Simulation summary

- W3NiB3 (space group Cmcm), r2SCAN structure, axes a < b < c: LAK + Boltzmann transport with a constant relaxation time (remark: the same calculation in r2SCAN missed its lab check on Hall coefficients for a constant mean free path) low-field Hall coefficient R0 for H ∥ a at T = 295 K -3.65 ×10⁻¹⁰ m³/C, ordinary low-field Hall coefficient RH for B ∥ b at 295 K (negative for electrons) -2.13 ×10⁻¹⁰ m³/C, 295 K low-field ordinary Hall coefficient (B along c, electrons negative, holes positive) -4.13 ×10⁻¹⁰ m³/C, ordinary ⟨RH⟩ (295 K, B → 0, orientation average) -3.30 ×10⁻¹⁰ m³/C
- Cu4KSb2 (space group R-3m), r2SCAN-optimized geometry: HSE06 + Boltzmann transport with a constant relaxation time (remark: the same calculation in r2SCAN missed its lab check on Hall coefficients for a constant mean free path; the mean Hall coefficient's sign depends on the scattering that is assumed; so anisotropic that a polycrystal's value can lie far from the mean; numerically unsure, as it hardly conducts in one direction) low-field Hall coefficient R0 for H ∥ a at T = 295 K -3.29 ×10⁻¹⁰ m³/C, 295 K low-field ordinary Hall coefficient (B along c, electrons negative, holes positive) 4.94 ×10⁻¹⁰ m³/C, ordinary ⟨RH⟩ (295 K, B → 0, orientation average) -0.549 ×10⁻¹⁰ m³/C
- Ru2MgSc3 (space group P4/mmm), r2SCAN-optimized geometry: LAK + Boltzmann transport with a constant relaxation time (remark: the same calculation in r2SCAN missed its lab check on Hall coefficients for a constant mean free path) low-field Hall coefficient R0 for H ∥ a at T = 295 K 2.71 ×10⁻¹⁰ m³/C, 295 K low-field ordinary Hall coefficient (B along c, electrons negative, holes positive) -0.056 ×10⁻¹⁰ m³/C, ordinary ⟨RH⟩ (295 K, B → 0, orientation average) 1.79 ×10⁻¹⁰ m³/C
- delta-tantalum mononitride, r2SCAN-optimized geometry: LAK + Boltzmann transport with a constant relaxation time (remark: the same calculation in r2SCAN missed its lab check on Hall coefficients for a constant mean free path; the lattice has imaginary phonons at 295 K in one or more functionals) ordinary RH (295 K, B → 0) -0.554 ×10⁻¹⁰ m³/C
- Ni2CuSb (space group Fm-3m), r2SCAN structure: HSE06 + Boltzmann transport with a constant relaxation time (remark: the same calculation in r2SCAN missed its lab check on Hall coefficients for a constant mean free path; the lattice has imaginary phonons at 295 K in one or more functionals) ordinary RH (295 K, B → 0) 0.411 ×10⁻¹⁰ m³/C
- CaIrSi3 (space group I4mm), r2SCAN structure: r²SCAN + Boltzmann transport with a constant mean free path (remark: this method missed its lab check) low-field Hall coefficient R0 for H ∥ a at T = 295 K 3.09 ×10⁻¹⁰ m³/C, 295 K low-field ordinary Hall coefficient (B along c, electrons negative, holes positive) -0.050 ×10⁻¹⁰ m³/C, ordinary ⟨RH⟩ (295 K, B → 0, orientation average) 2.04 ×10⁻¹⁰ m³/C
- Li5Tl2 (space group R-3m), r2SCAN structure: r²SCAN + Boltzmann transport with a constant relaxation time (remark: this method missed its lab check on Hall coefficients for a constant mean free path; a component's sign depends on the scattering that is assumed) low-field Hall coefficient R0 for H ∥ a at T = 295 K -0.631 ×10⁻¹⁰ m³/C, 295 K low-field ordinary Hall coefficient (B along c, electrons negative, holes positive) 1.88 ×10⁻¹⁰ m³/C, ordinary ⟨RH⟩ (295 K, B → 0, orientation average) 0.207 ×10⁻¹⁰ m³/C
- breithauptite (NiSb) (space group P63/mmc), r2SCAN structure: r²SCAN + SOC + Boltzmann transport with a constant relaxation time (remark: the same calculation in r2SCAN missed its lab check on Hall coefficients for a constant mean free path; the mean Hall coefficient's sign depends on the scattering that is assumed) low-field Hall coefficient R0 for H ∥ a at T = 295 K 0.834 ×10⁻¹⁰ m³/C, 295 K low-field ordinary Hall coefficient (B along c, electrons negative, holes positive) -0.945 ×10⁻¹⁰ m³/C, ordinary ⟨RH⟩ (295 K, B → 0, orientation average) 0.241 ×10⁻¹⁰ m³/C
- D019 Ir3W, r2SCAN-optimized geometry: PBEsol + Boltzmann transport with a constant relaxation time (remark: the same calculation in r2SCAN missed its lab check on Hall coefficients for a constant mean free path; a component's sign depends on the scattering that is assumed) low-field Hall coefficient R0 for H ∥ a at T = 295 K 1.41 ×10⁻¹⁰ m³/C, 295 K low-field ordinary Hall coefficient (B along c, electrons negative, holes positive) 5.06 ×10⁻¹⁰ m³/C, ordinary ⟨RH⟩ (295 K, B → 0, orientation average) 2.63 ×10⁻¹⁰ m³/C
- hexagonal Laves phase Be2Mo, r2SCAN-optimized geometry: LAK + Boltzmann transport with a constant relaxation time (remark: the same calculation in r2SCAN missed its lab check on Hall coefficients for a constant mean free path; the mean Hall coefficient's sign depends on the scattering that is assumed) low-field Hall coefficient R0 for H ∥ a at T = 295 K -4.82 ×10⁻¹⁰ m³/C, 295 K low-field ordinary Hall coefficient (B along c, electrons negative, holes positive) 2.52 ×10⁻¹⁰ m³/C, ordinary ⟨RH⟩ (295 K, B → 0, orientation average) -2.37 ×10⁻¹⁰ m³/C
- LaIr2Si2 (space group P4/nmm), r2SCAN structure: HSE06 + Boltzmann transport with a constant mean free path (remark: the same calculation in r2SCAN missed its lab check; so anisotropic that a polycrystal's value can lie far from the mean) low-field Hall coefficient R0 for H ∥ a at T = 295 K 3.56 ×10⁻¹⁰ m³/C, 295 K low-field ordinary Hall coefficient (B along c, electrons negative, holes positive) 0.648 ×10⁻¹⁰ m³/C, ordinary ⟨RH⟩ (295 K, B → 0, orientation average) 2.59 ×10⁻¹⁰ m³/C
- NiSrGe (space group Pnma), r²SCAN meta-GGA geometry, axes labelled c, a, b from longest to shortest: LAK + Boltzmann transport with a constant mean free path (remark: the same calculation in r2SCAN missed its lab check; so anisotropic that a polycrystal's value can lie far from the mean) low-field Hall coefficient R0 for H ∥ a at T = 295 K -2.74 ×10⁻¹⁰ m³/C, ordinary low-field Hall coefficient RH for B ∥ b at 295 K (negative for electrons) -2.77 ×10⁻¹⁰ m³/C, 295 K low-field ordinary Hall coefficient (B along c, electrons negative, holes positive) -5.06 ×10⁻¹⁰ m³/C, ordinary ⟨RH⟩ (295 K, B → 0, orientation average) -3.52 ×10⁻¹⁰ m³/C
- SrPd2Bi2 (space group P4/nmm), r2SCAN structure: r²SCAN + Boltzmann transport with a constant mean free path (remark: this method missed its lab check; without dispersion, so weakly bound layers or chains may lie too far apart; a component's sign depends on the scattering that is assumed; so anisotropic that a polycrystal's value can lie far from the mean) low-field Hall coefficient R0 for H ∥ a at T = 295 K 3.18 ×10⁻¹⁰ m³/C, 295 K low-field ordinary Hall coefficient (B along c, electrons negative, holes positive) 1.16 ×10⁻¹⁰ m³/C, ordinary ⟨RH⟩ (295 K, B → 0, orientation average) 2.50 ×10⁻¹⁰ m³/C
- L12 Pt3In (space group Pm-3m), r2SCAN structure: LAK + Boltzmann transport with a constant mean free path (remark: the same calculation in r2SCAN missed its lab check) ordinary RH (295 K, B → 0) 2.65 ×10⁻¹⁰ m³/C
- Be17Ta2 (space group R-3m), r2SCAN-optimized geometry: r²SCAN + Boltzmann transport with a constant mean free path (remark: this method missed its lab check) low-field Hall coefficient R0 for H ∥ a at T = 295 K 3.98 ×10⁻¹⁰ m³/C, 295 K low-field ordinary Hall coefficient (B along c, electrons negative, holes positive) 0.709 ×10⁻¹⁰ m³/C, ordinary ⟨RH⟩ (295 K, B → 0, orientation average) 2.89 ×10⁻¹⁰ m³/C
- CoSn-type InNi, r2SCAN-optimized geometry: LAK + Boltzmann transport with a constant relaxation time (remark: the same calculation in r2SCAN missed its lab check on Hall coefficients for a constant mean free path; so anisotropic that a polycrystal's value can lie far from the mean) low-field Hall coefficient R0 for H ∥ a at T = 295 K 2.12 ×10⁻¹⁰ m³/C, 295 K low-field ordinary Hall coefficient (B along c, electrons negative, holes positive) -5.99 ×10⁻¹⁰ m³/C, ordinary ⟨RH⟩ (295 K, B → 0, orientation average) -0.583 ×10⁻¹⁰ m³/C